Crystal & Space group & Case & Functional & Substitution energy [eV] \\
\hline
orthorhombic SnHgBaS$_{4}$ & Ama2 & Pb$_{\mathrm{Ba}}$ center, 1 in 4 & r2SCAN+SOC & 4.49 \\